DFT results

CH3CH(CH3)OH(ads) → CH3CH(CH2)OH(ads) + H(ads) on Ru(0001) at an O precoverage of 9.8 nm⁻², 1.02 nm² cell by rev-vdW-DF2 (remark: this method missed its lab check on clean surfaces' barriers; the barrier may be too high, as the path starts above the reactants' lowest state) → activation barrier from the adsorbed reactant 0.99 eV, energy of the transition state less that on the clean surface, both relative to the gas 0.07 eV
reaction Mo((CH3)3CN)2Cl2* → Mo((CH3)3CN)2Cl* + Cl* on Mo(110) precovered with 2.3 (CH3)3CN per nm², 1.75 nm² cell by r2SCAN+rVV10//rev-vdW-DF2 (remark: the same calculation in rev-vdW-DF2 missed its lab check on clean surfaces' barriers; it may split as it lands; the saddle has no imaginary mode on a rigid slab) → activation barrier from the adsorbed reactant 0.23 eV
reaction CH3OH* → CH3* + OH* on Rh(211) precovered with 1.7 hfac per nm², 1.78 nm² cell, hfac: hexafluoroacetylacetonate by r2SCAN+rVV10//rev-vdW-DF2 (remark: the same calculation in rev-vdW-DF2 missed its lab check on clean surfaces' barriers; the layer has a lower arrangement that the search missed; the search may have missed a lower arrangement of the layer; the slab's lower magnetic state isn't used) → activation barrier from the adsorbed reactant 1.54 eV, reverse activation barrier from the separately adsorbed products 2.22 eV
bond scission of adsorbed HCO that gives CH* and O* on iridium (100) by optB88-vdW//rev-vdW-DF2 (remark: the same calculation in rev-vdW-DF2 missed its lab check) → activation barrier from the adsorbed reactant 0.61 eV